Calculated properties

At the r2SCAN+rVV10 level, tetragonal (P42/nmc) ZrO$_2$ doped with 6.25 at.% Ti (cation basis) (coherent with the (001) plane of the polar phase at -3% biaxial strain, in its own most stable orientation, one SQS supercell (Zr$_{30}$Ti$_2$O$_{64}$)) shows an average Bader charge of Ti of 2.33 e, an average Bader charge of Zr of 2.69 e and an average Bader charge of O of -1.33 e.

At the r2SCAN+rVV10 level, tetragonal (P42/nmc) Hf$_{0.5}$Zr$_{0.5}$O$_2$ doped with 6.25 at.% Ti (cation basis) (coherent with the (001) plane of the polar phase at 0% biaxial strain, in its own most stable orientation, one SQS supercell (Hf$_{15}$Zr$_{15}$Ti$_2$O$_{64}$)) shows an average Bader charge of Ti of 2.34 e, an average Bader charge of Hf of 2.73 e, an average Bader charge of Zr of 2.70 e and an average Bader charge of O of -1.35 e.

According to r2SCAN+rVV10, monoclinic P21/c HfO$_2$ doped with 12.5% Ti on the cation sites (coherent with the (111) plane of the polar phase at -2% biaxial strain, in its own most stable orientation, one SQS supercell (Hf$_{28}$Ti$_4$O$_{64}$)) (remark: the monoclinic phase is strongly distorted) has an average Bader charge of Ti of 2.36 e, an average Bader charge of Hf of 2.72 e and an average Bader charge of O of -1.34 e.

According to r2SCAN, a random bcc W0.833Ti0.167 alloy has an average Bader charge of Ti of 1.20 e and an average Bader charge of W of -0.24 e.

At the r2SCAN+rVV10 level, monoclinic P21/c HfO$_2$ doped with 37.5% Ti on the cation sites (no applied stress, one SQS realization with cell contents Hf$_{20}$Ti$_{12}$O$_{64}$) shows an average Bader charge of Ti of 2.35 e, an average Bader charge of Hf of 2.72 e and an average Bader charge of O of -1.29 e.

According to r2SCAN, TiAlN$_2$ (No. 141) (alloy with an ordered atomic arrangement) has an average Bader charge of Ti of 1.84 e, an average Bader charge of Al of 2.54 e and an average Bader charge of N of -2.19 e.

At the r2SCAN+rVV10 level, monoclinic P21/c HfO$_2$ doped with 12.5% Ti on the cation sites (no applied stress, one SQS realization with cell contents Hf$_{28}$Ti$_4$O$_{64}$) shows an average Bader charge of Ti of 2.35 e, an average Bader charge of Hf of 2.72 e and an average Bader charge of O of -1.34 e.

According to r2SCAN+rVV10, monoclinic P21/c HfO$_2$ doped with 6.25% Ti on the cation sites (coherent with the (111) plane of the polar phase at +1% biaxial strain, in its own most stable orientation, one SQS supercell (Hf$_{30}$Ti$_2$O$_{64}$)) (remark: the monoclinic phase is strongly distorted) has an average Bader charge of Ti of 2.37 e, an average Bader charge of Hf of 2.73 e and an average Bader charge of O of -1.36 e.

At the r2SCAN+rVV10 level, tetragonal (P42/nmc) ZrO$_2$ doped with 12.5 at.% Ti (cation basis) (coherent with the (111) plane of the polar phase at -2% biaxial strain, in its own most stable orientation, one SQS supercell (Zr$_{28}$Ti$_4$O$_{64}$)) (remark: the tetragonal cell is distorted, and is tetragonal only on average) shows an average Bader charge of Ti of 2.34 e, an average Bader charge of Zr of 2.69 e and an average Bader charge of O of -1.32 e.

According to r2SCAN, TiSi$_2$ (No. 70) has an average Bader charge of Ti of 1.25 e and an average Bader charge of Si of -0.62 e.

At the r2SCAN+rVV10 level, Ti-doped antipolar orthorhombic Pbca ZrO$_2$ with 25% of the cation sites occupied by Ti (no applied stress, one SQS realization with cell contents Zr$_{24}$Ti$_8$O$_{64}$) shows an average Bader charge of Ti of 2.35 e, an average Bader charge of Zr of 2.69 e and an average Bader charge of O of -1.30 e.

According to r2SCAN, Ti3SiC2 (P63/mmc) has an average Bader charge of Ti of 1.62 e, an average Bader charge of Si of -1.04 e and an average Bader charge of C of -1.92 e.

At the r2SCAN+rVV10 level, monoclinic (P21/c) ZrO2 with Ti on 37.5% of the cation sites (stress-free, one quasi-random Zr20Ti12O64 cell) shows an average Bader charge of Ti of 2.35 e, an average Bader charge of Zr of 2.68 e and an average Bader charge of O of -1.28 e.

At the r2SCAN level, Ti$_2$AlN (No. 194) shows an average Bader charge of Ti of 1.35 e, an average Bader charge of Al of -0.84 e and an average Bader charge of N of -1.85 e.

At the r2SCAN+rVV10 level, Pca2₁ HfO$_2$ with 18.8% Ti on the cation sites (no applied stress, one SQS realization with cell contents Hf$_{26}$Ti$_6$O$_{64}$) shows an average Bader charge of Ti of 2.35 e, an average Bader charge of Hf of 2.73 e and an average Bader charge of O of -1.33 e.